First-principles data

- ZrO2 in Pca21: r2SCAN, harmonic r2SCAN wavenumber of the lowest Γ-point optical phonon (negative when imaginary) 121 cm^-1, ω_max(Γ) (r2SCAN, no LO-TO splitting) 724 cm^-1, softest cell-doubling zone-boundary phonon in r2SCAN (imaginary frequencies given as negative) 97 cm^-1, r2SCAN most negative phonon frequency (0 if no imaginary modes) 0 cm^-1, ω_max (r2SCAN) 792 cm^-1, ⟨ωph⟩ (r2SCAN) 373 cm^-1 [measured: ZrO2 (monoclinic, P21/c): highest zone-centre phonon 757 cm⁻¹ (highest Raman-active mode, Raman spectroscopy)]
- orthorhombic Ca2Si in Pnma, #62: r2SCAN, harmonic r2SCAN wavenumber of the lowest Γ-point optical phonon (negative when imaginary) 94 cm^-1, ω_max(Γ) (r2SCAN, no LO-TO splitting) 270 cm^-1, softest cell-doubling zone-boundary phonon in r2SCAN (imaginary frequencies given as negative) 55 cm^-1, r2SCAN most negative phonon frequency (0 if no imaginary modes) 0 cm^-1, ω_max (r2SCAN) 303 cm^-1, ⟨ωph⟩ (r2SCAN) 172 cm^-1
- TiSnO4 in Cmmm, #65: r2SCAN, harmonic r2SCAN wavenumber of the lowest Γ-point optical phonon (negative when imaginary) -104 cm^-1, ω_max(Γ) (r2SCAN, no LO-TO splitting) 785 cm^-1, softest cell-doubling zone-boundary phonon in r2SCAN (imaginary frequencies given as negative) -93 cm^-1, r2SCAN most negative phonon frequency (0 if no imaginary modes) -104 cm^-1, ω_max (r2SCAN) 810 cm^-1
- CaHf4N6 in Cmcm: r2SCAN, harmonic r2SCAN wavenumber of the lowest Γ-point optical phonon (negative when imaginary) 40 cm^-1, ω_max(Γ) (r2SCAN, no LO-TO splitting) 858 cm^-1, softest cell-doubling zone-boundary phonon in r2SCAN (imaginary frequencies given as negative) 26 cm^-1, r2SCAN most negative phonon frequency (0 if no imaginary modes) 0 cm^-1, ω_max (r2SCAN) 858 cm^-1, ⟨ωph⟩ (r2SCAN) 355 cm^-1